| Compound | Functional | Remark | Result |
|---|---|---|---|
| P63mc aluminum nitride (10-10)/P43212 zinc diphosphide (001) | r²SCAN+rVV10 | - | separation work 1.74 J m⁻²; minimum interfacial distance 1.97 angstrom; interface dipole -0.232 eV |
| Fm-3m NbC(100) on Fm-3m KCl(100), fit 2 | r²SCAN+rVV10 | this method failed a lab check: work of separation | separation work 0.348 J m⁻² |
| Pnma chrome carbide (001)/Fd-3m carbon (110), fit 2 | r²SCAN+rVV10 | this method failed a lab check: work of separation | separation work 5.25 J m⁻² |
| Cmce BaSiN2 (010)/Pnma molybdenum trioxide (100) | r²SCAN+rVV10 | - | separation work 1.02 J m⁻²; minimum interfacial distance 2.71 angstrom; interface dipole -4.66 eV |
| Fm-3m gold (110)/P-4m2 AlInP2 (100) [zincblende (110)] | r²SCAN+rVV10 | this method failed a lab check: work of separation | separation work 1.58 J m⁻² |
| Fm-3m calcium fluoride (111)/P-3m1 praseodymium(III) oxide (0001), fit 3 | r²SCAN+rVV10 | - | separation work 0.736 J m⁻²; minimum interfacial distance 2.19 angstrom; interface dipole -0.706 eV |
| P-31m ditantalum nitride (10-10)/P4/mmm platinum manganese (101) | r²SCAN+rVV10 | - | separation work 3.72 J m⁻²; minimum interfacial distance 2.20 angstrom; Φ(Ta2N) − Φ(MnPt) -0.837 eV |
| P42/mnm ruthenium dioxide (110)/Fm-3m vanadium nitride (100) | r²SCAN+rVV10 | - | separation work 2.27 J m⁻²; minimum interfacial distance 1.80 angstrom; Φ(RuO2) − Φ(VN) 1.83 eV |
| Pm-3m TaIr3(111) on R-3c Al2O3(0001) | r²SCAN+rVV10 | this method failed a lab check: work of separation | separation work 1.97 J m⁻² |
| Fm-3m platinum (100)/Fm-3m erbium antimonide (100) | r²SCAN+rVV10 | - | separation work 3.39 J m⁻²; minimum interfacial distance 2.63 angstrom; Φ(Pt) − Φ(ErSb) 1.71 eV |
| P63/mmc La(0001) on Pmc21 AlGaN2(010) [wurtzite (10-10)] | r²SCAN+rVV10 | this method failed a lab check: work of separation | separation work 2.59 J m⁻² |
| P63/m actinium chloride (10-10)/P41212 tellurium dioxide (100) | r²SCAN+rVV10 | - | separation work 0.601 J m⁻²; minimum interfacial distance 2.44 angstrom; interface dipole 1.85 eV |
| osmium (0001)/C-terminated tungsten carbide-structured molybdenum monocarbide (0001) interface | r²SCAN+rVV10 | - | ideal work of separation (W_sep) 6.57 J m⁻²; work of adhesion (capped at twice the metal surface energy) 6.57 J m⁻²; contact angle 36.6 °; interface spacing 1.41 angstrom |
| P6/mmm tantalum diboride (10-11)/Cmcm zirconium disilicide (001) | r²SCAN+rVV10 | - | separation work 2.50 J m⁻²; minimum interfacial distance 2.01 angstrom; Φ(TaB2) − Φ(ZrSi2) 0.0946 eV |
| Fm-3m CdF2(110) on Ia-3 Pr2O3(110) | r²SCAN+rVV10 | - | separation work 2.12 J m⁻²; minimum interfacial distance 2.13 angstrom; interface dipole 1.69 eV |
| Fm-3m strontium sulfide (100)/Pbam lead zirconate (001) | r²SCAN+rVV10 | - | separation work 1.74 J m⁻²; minimum interfacial distance 2.61 angstrom; interface dipole 0.269 eV |
| Fm-3m calcium sulfide (100)/Fm-3m barium telluride (100) | r²SCAN+rVV10 | - | separation work 0.383 J m⁻²; minimum interfacial distance 3.25 angstrom; interface dipole -0.0643 eV |
| P63/mmc boron nitride (0001)/Pn-3m cuprous oxide (110) | r²SCAN+rVV10 | - | separation work 0.654 J m⁻²; minimum interfacial distance 2.05 angstrom; interface dipole -1.23 eV |
| I4/mmm bismuth oxytelluride (103)/P-3m1 BaMg2P2 (0001) | r²SCAN+rVV10 | - | separation work 1.02 J m⁻²; minimum interfacial distance 1.96 angstrom; interface dipole 0.551 eV |
| Pmn21 Ag3PSe4(010) on P21/m Zn3Mo2O9(001) | r²SCAN+rVV10 | - | separation work 0.405 J m⁻²; minimum interfacial distance 2.70 angstrom; interface dipole 0.317 eV |
| I-42d silver gallium selenide (103)/I-42d silver gallium sulfide (103) | r²SCAN+rVV10 | - | separation work 1.37 J m⁻²; minimum interfacial distance 2.29 angstrom; interface dipole -0.617 eV |
| P-3m1 ZrS2(0001) on P63mc ZnS(10-10) | r²SCAN+rVV10 | - | separation work 0.311 J m⁻²; minimum interfacial distance 2.56 angstrom; interface dipole -0.519 eV |
| Fm-3m niobium nitride (100)/Ccce AuSn4 (010) | r²SCAN+rVV10 | - | separation work 1.01 J m⁻²; minimum interfacial distance 2.58 angstrom; Φ(NbN) − Φ(AuSn4) -1.10 eV |
| P63/mmc hafnium (0001)/Pm-3m barium stannate (110), fit 2 | r²SCAN+rVV10 | this method failed a lab check: work of separation | separation work 4.64 J m⁻² |